Crystal & Space group & Theory & Result \\
\hline
HgGa$_4$P$_4$Se & R3m, No. 160 & r²SCAN & DOS effective mass m$_d$* of the conduction band 0.12 m_e; conduction-band effective DOS at 300 K 9.9e+17 cm⁻³; energy separation between the two lowest conduction bands 0.16 eV; m$_h$* 1.1 m_e; density of states effective mass of holes 2.0 m_e; effective valence band density of states (300 K) 7.1e+19 cm⁻³ \\
CH6N2OS & P21/c & r2SCAN+rVV10 & DOS effective mass m$_d$* of the conduction band 2.8 m_e; conduction-band effective DOS at 300 K 1.2e+20 cm⁻³; energy separation between the two lowest conduction bands 0.12 eV; m$_h$* 22 m_e; density of states effective mass of holes 26 m_e; effective valence band density of states (300 K) 3.3e+21 cm⁻³ \\
MnV$_2$S$_4$ & C2/m, No. 12 & r²SCAN & DOS effective mass m$_d$* of the conduction band 1.2 m_e; conduction-band effective DOS at 300 K 3.3e+19 cm⁻³; spacing of the two lowest conduction bands in the spin channel of the CBM 0.02 eV; E$_{CBM}$(opposite spin) − E$_{CBM}$ 0.30 eV; m$_h$* 1.0 m_e; density of states effective mass of holes 1.1 m_e \\
ordered RbCuSe$_{0.5}$S$_{0.5}$ & Amm2, No. 38 & r2SCAN+rVV10 & DOS effective mass m$_d$* of the conduction band 0.58 m_e; conduction-band effective DOS at 300 K 1.1e+19 cm⁻³; energy separation between the two lowest conduction bands 0.19 eV; m$_h$* 0.67 m_e; density of states effective mass of holes 2.9 m_e; effective valence band density of states (300 K) 1.2e+20 cm⁻³ \\
Ga$_2$SiF$_6$ & Fm$\bar{3}$m, No. 225 & r²SCAN & DOS effective mass m$_d$* of the conduction band 1.4 m_e; conduction-band effective DOS at 300 K 4.3e+19 cm⁻³; energy separation between the two lowest conduction bands 0.94 eV; m$_h$* 1.6 m_e; density of states effective mass of holes 5.6 m_e; effective valence band density of states (300 K) 3.4e+20 cm⁻³ \\
Ba$_2$Co(BO$_3$)$_2$ & C2/m, No. 12 & r2SCAN+U & DOS effective mass m$_d$* of the conduction band 30 m_e; conduction-band effective DOS at 300 K 4.1e+21 cm⁻³; spacing of the two lowest conduction bands in the spin channel of the CBM 0.94 eV; m$_h$* 5.1 m_e; density of states effective mass of holes 7.8 m_e; effective valence band density of states (300 K) 5.4e+20 cm⁻³ \\
KGdGeSe$_4$ & P2$_1$, No. 4 & r2SCAN+rVV10 & DOS effective mass m$_d$* of the conduction band 3.0 m_e; conduction-band effective DOS at 300 K 1.3e+20 cm⁻³; spacing of the two lowest conduction bands in the spin channel of the CBM 0.16 eV; m$_h$* 0.73 m_e; density of states effective mass of holes 1.6 m_e; effective valence band density of states (300 K) 5e+19 cm⁻³ \\
YInGa$_2$S$_6$ & C2/c, No. 15 & r²SCAN & DOS effective mass m$_d$* of the conduction band 0.31 m_e; conduction-band effective DOS at 300 K 4.3e+18 cm⁻³; energy separation between the two lowest conduction bands 0.49 eV; m$_h$* 1.6 m_e; density of states effective mass of holes 2.9 m_e; effective valence band density of states (300 K) 1.2e+20 cm⁻³ \\
BaMgNiF$_6$ & P$\bar{3}$1c, No. 163 & r2SCAN+U & DOS effective mass m$_d$* of the conduction band 22 m_e; conduction-band effective DOS at 300 K 2.5e+21 cm⁻³; spacing of the two lowest conduction bands in the spin channel of the CBM 0.00 eV; E$_{CBM}$(opposite spin) − E$_{CBM}$ 0.49 eV; density of states effective mass of holes 28 m_e; effective valence band density of states (300 K) 3.6e+21 cm⁻³ \\
RaBe3O4 & P-62c & r²SCAN & DOS effective mass m$_d$* of the conduction band 0.43 m_e; conduction-band effective DOS at 300 K 7.1e+18 cm⁻³; energy separation between the two lowest conduction bands 0.38 eV; m$_h$* 1.4 m_e; density of states effective mass of holes 2.3 m_e; effective valence band density of states (300 K) 8.9e+19 cm⁻³ \\
Cu$_2$Mn$_2$O$_7$ & C2/c, No. 15 & r2SCAN+U & DOS effective mass m$_d$* of the conduction band 3.4 m_e; conduction-band effective DOS at 300 K 1.5e+20 cm⁻³; spacing of the two lowest conduction bands in the spin channel of the CBM 0.05 eV; m$_h$* 11 m_e; density of states effective mass of holes 14 m_e; effective valence band density of states (300 K) 1.3e+21 cm⁻³ \\
MnOF & Imma & r2SCAN+U & DOS effective mass m$_d$* of the conduction band 3.8 m_e; conduction-band effective DOS at 300 K 1.9e+20 cm⁻³; spacing of the two lowest conduction bands in the spin channel of the CBM 0.13 eV; m$_h$* 3.3 m_e; density of states effective mass of holes 16 m_e; effective valence band density of states (300 K) 1.6e+21 cm⁻³ \\
K$_2$TbErTe$_4$ & P2/m, No. 10 & r2SCAN+rVV10 & DOS effective mass m$_d$* of the conduction band 1.1 m_e; conduction-band effective DOS at 300 K 3e+19 cm⁻³; energy separation between the two lowest conduction bands 0.01 eV; m$_h$* 0.51 m_e; density of states effective mass of holes 0.99 m_e; effective valence band density of states (300 K) 2.5e+19 cm⁻³ \\
Nb$_2$Co$_2$InSb & I$\bar{4}$2d, No. 122 & r²SCAN & DOS effective mass m$_d$* of the conduction band 1.9 m_e; conduction-band effective DOS at 300 K 6.6e+19 cm⁻³; energy separation between the two lowest conduction bands 0.00 eV; m$_h$* 0.53 m_e; density of states effective mass of holes 0.98 m_e; effective valence band density of states (300 K) 2.4e+19 cm⁻³ \\
K$_4$HfS$_4$ & P$\bar{1}$, No. 2 & r2SCAN+rVV10 & DOS effective mass m$_d$* of the conduction band 0.56 m_e; conduction-band effective DOS at 300 K 1.1e+19 cm⁻³; energy separation between the two lowest conduction bands 0.23 eV; m$_h$* 9.2 m_e; density of states effective mass of holes 10 m_e; effective valence band density of states (300 K) 8.5e+20 cm⁻³ \\
Er$_2$ZnS$_4$ & Pnma, No. 62 & r²SCAN & DOS effective mass m$_d$* of the conduction band 1.1 m_e; conduction-band effective DOS at 300 K 2.7e+19 cm⁻³; energy separation between the two lowest conduction bands 0.00 eV; m$_h$* 0.81 m_e; density of states effective mass of holes 0.89 m_e; effective valence band density of states (300 K) 2.1e+19 cm⁻³ \\